Si(001)-2×1 surface without adsorbates, band of the Ge-Si stretch of SiH2 bonded to Ge and Si (mixed with the motion of the slab's own bonds; one mode per cell) at the reacting site after the step Si2H6(g) → Si2H5* + H* (at the two atoms of one dimer (bare Si and bare Ge)), computational cell 2.4 nm² in area by r2SCAN+rVV10 (remark: the product may have lower forms) => harmonic wavenumber 341 1/cm